Computed values

Formula & Space group & Case & Functional & Remark & Smallest-magnitude principal component of the Ir-193 HFC tensor [MHz] & Principal value of A(¹⁹³Ir) of intermediate magnitude [MHz] & Iridium-193 hyperfine tensor eigenvalue with the largest absolute value [MHz] \\
\hline
alpha-Al2O3 & R-3c & Ir on Al's site, charge -3, spin 1/2, about C1 symmetry, nucleus: Ir with 3 O at 1.98 to 2.25 Å, part of the defect and with the most spin & HSE06 & transition-metal guests' couplings missed their lab check; this charge is never the stable one; much of the isotropic part may be the PAW potential's error; the PAW potential made test molecules' isotropic parts too large; the orbital term is left out, and may be large; the isotropic part lacks core polarization; in a test radical the isotropic part was over 25% off the all-electron value & 240 & 269 & 299 \\
B4 zinc oxide & - & point defect Ir$_{\mathrm{Zn}}$, charge +2, spin 1/2, about Cs symmetry, nucleus: Ir with 5 O at 1.92 to 2.07 Å, part of the defect and with the most spin & HSE06 & transition-metal guests' couplings missed their lab check; sensitive to the k-mesh; much of the isotropic part may be the PAW potential's error; the PAW potential made test molecules' isotropic parts too large; rough, as it's sensitive to the k-mesh; the orbital term is left out, and may be large; the isotropic part lacks core polarization; in a test radical the isotropic part was over 25% off the all-electron value & -6.20 & -30.2 & -87.4 \\